Al₃Rh₄Mn in Im-3m, #229 was studied in DFT-PBE, where its ΔEf equals -0.9 eV atom⁻¹.

Within r2SCAN+rVV10, NiCsI₃ in Pm-3m, #221 is found to have a ΔEf of -0.8 eV atom⁻¹.

ThCuKS₃ in Cmcm, #63 was studied in DFT (r2SCAN), where its ΔEf equals -1.7 eV atom⁻¹.

Within DFT-PBE, LuBaNaCl₆ in R3, #146 is found to have a ΔEf of -2.3 eV atom⁻¹.

MoLi₃Br₆ in R32, #155 was studied in r2SCAN+D4, where its ΔEf equals -1.3 eV atom⁻¹.

Fe₃Mo in P6₃/mmc, #194 was studied in DFT-PBEsol, where its ΔEf equals 0.0 eV atom⁻¹.

In₃Sr₅ in I4/mcm, #140 was studied in DFT-PBE, where its ΔEf equals -0.4 eV atom⁻¹.

Within r2SCAN+D4, PaXeF₉ in P1, #1 is found to have a ΔEf of -2.5 eV atom⁻¹.

Within DFT (r2SCAN), OsNaSiO₆ in P312, #149 is found to have a ΔEf of -1.8 eV atom⁻¹.

ZnMn₂As₄ in Fd-3m, #227 was studied in DFT (r2SCAN), where its ΔEf equals -0.2 eV atom⁻¹.

RbKFe2O4 in C2221 was studied in DFT (r2SCAN), where its ΔEf equals -1.8 eV atom⁻¹.

FeCo₃LiS₅ in P1, #1 was studied in r2SCANh, where its ΔEf equals -0.8 eV atom⁻¹.